First-principles data

crystal; space group; theory; remark; net moment [μB per atom]
AlNbCl8; Cmcm; r²SCAN+rVV10; -; 0.0
tetragonal Zr2NbVSi2; P-4m2; r²SCAN; the magnetic order is undecided; 0.0
tetragonal Ir3AlSi3; P41; PBEsol; -; 0.0
monoclinic Ba2YF7; C2/c; r²SCAN; -; 0.0
orthorhombic Al2Te2Se; C2221; r²SCAN+rVV10; -; 0.0
GaSb5; P3m1; r²SCAN+rVV10; -; 0.0
NiMo2O7; P2/c; r²SCAN+U+rVV10; -; 0.0
trigonal CsLa3Eu2; P-3m1; r²SCAN+rVV10; -; 0.0
LaTiClF6; P4/nmm; r²SCAN; -; 0.0
Ba5Lu2Hf2O11F2; I4/mmm; r²SCAN; -; 0.0
monoclinic HfZrSe4; P2/m; rev-vdW-DF2; -; 0.0
triclinic Sc2Hf5Ti2N10; P-1; r²SCAN; -; 0.0
rhombohedral Ni2AlTaO6; R3; r²SCAN+U; -; 0.0
tetragonal Ni2ThO4; P4/nmm; r²SCAN+U; -; 0.0
Ba3O(O2)2; I4/mmm; r²SCAN; -; 0.0
wurtzite LiBr; P63mc; r²SCAN+rVV10; -; 0.0